Within DFT-r2SCAN, ordered Hf0.2Ti0.8In (P4/mmm) is found to have a magnetic moment per atom of 0.0 μB/atom.